Calculated properties

| formula | space group | system | theory | remark | result |
|---|---|---|---|---|---|
| PbGeSSe | Pmc21 | - | revPBE | doubtful: it includes the strain energy of another functional's geometry | formation enthalpy -0.3 eV atom⁻¹ |
| Ga3AlN4 | P3m1 | -2.25% uniaxial strain along [0001] | PET-OMAD-S+D3(BJ) (machine-learned potential) | - | energy difference ΔE with respect to the unstrained lattice 5.959 meV per atom; σ (uniaxial, tension positive) -7.644 GPa |
| Mg5S3Te2 | I-4m2 | - | PBE | - | average volume per atom 27 Å^3/atom |
| PdS2 | - | freestanding sheet | PBEsol | - | average two-dimensional elastic modulus E_2D 64.73 N/m |
| CdZn2Se3 | P3m1 | P3m1 atomic arrangement with 33% mixed pairs | PBE | - | formation enthalpy -0.7 eV atom⁻¹ |
| Gd2CrSbO7 | Imma | - | PBE+U | - | formation enthalpy -3.0 eV atom⁻¹ |
| Li2N3 | C2/m | - | LDA | - | formation enthalpy -0.3 eV atom⁻¹ |
| MoTiN | Pmn21 | - | PET-OMAD-S (machine-learned potential) | - | formation enthalpy -1.1 eV atom⁻¹ |
| Cu7Zn | P2/m | - | GFN1-xTB (tight binding) | - | modulus of rigidity (Hill average) 9.96 GPa; polycrystalline Young's modulus (Hill) 28.12 GPa |
| GaLuO3 | R-3 | - | SevenNet-0 (machine-learned potential) | - | average volume per atom 12 Å^3/atom |
| SrPbTiSnO6 | Pmm2 | -1.5% biaxial strain in the (001) plane | LDA | - | reciprocal of the direction-averaged inverse hole effective mass 0.567 m_0; energy difference ΔE with respect to the unstrained lattice 5.948 meV per atom; average in-plane normal stress (+ tensile, − compressive) -5.215 GPa |
| ZnGeN2 | R3m | - | r²SCAN | - | elastic tensor component C44 72.97 GPa; ν (Hill average) 0.283; longitudinal sound speed in the polycrystalline material 6.840 km s⁻¹; transverse acoustic velocity v_T in polycrystalline form 3.760 km s⁻¹; elastic Debye temperature θ_D 552.3 K |
| BaCo2Ge2O7 | Cmcm | - | PBE+U | - | theoretical band gap on the k-point mesh, which may exceed the true gap (0 if below 0.1 eV) 2.23 eV |
| CdCr3O7 | R-3 | - | PBE+U | - | average volume per atom 13 Å^3/atom |
| ordered Ga0.2Al0.8As | R3m | -0.5% (11-20) biaxial strain | PBEsol | - | length of lattice vector a 4.003 Å; c-axis lattice parameter 48.91 Å; ρ 4.036 g/cm3; mean nearest-neighbour (NN) spacing 2.449 Å; shortest As–X distance (X in the first shell) 2.446 Å; longest center-to-vertex distance in the As coordination polyhedron 2.456 Å |
| MgInCH | P4/mmm | - | rSCAN | - | theoretical electronic band gap 0.0 eV |